Calculated properties

| Crystal | System | Theory | Remark | Result |
|---|---|---|---|---|
| oxygen vacancy in an orthorhombic Hf0.5Zr0.5O2 capacitor with TiN(111) electrodes and 5.6 additional oxygen atoms per nm² | in orthorhombic Hf0.5Zr0.5O2, 4.1 Å from the outermost electrode plane at interface 1, site coordinated by 2 Hf and 2 Zr, 6.3×10¹³ cm⁻² | r2SCAN | one site in one model | number of Bader electrons that the electrode gains from the defect -0.46; shortest distance across the vacancy, Hf-Hf 3.26 Å |
| interstitial F in a TiN(001)/m-HfO2(010)/TiN(001) stack with an excess of 7.5 O per nm² | d = 0.6 Å from the electrode's outermost plane, interface 1, 9.4×10¹³ cm^-2 | HSE06 | one site in one model | number of Bader electrons that the electrode gains from the defect -0.91; Bader charge of the F atom -0.81 e |